| Crystal | Case | Functional | Remark | Substitutional-solute segregation energy to the Al3Sc fracture surface from bulk Al3Sc (negative for favorable segregation) [eV] |
|---|---|---|---|---|
| Cu_Al substitutional defect at the Al3Sc(111)/Ti(0001) coincidence-lattice interface | one solute atom per 0.87 nm², matched at 1:4 surface cells, rotated by 0°, Ti strained by -1.6% and -1.6% | DFT (r2SCAN) | not checked against measurements; an idealized interface, with no sites tried inside the Ti; the conductor would break within itself first | 0.46 |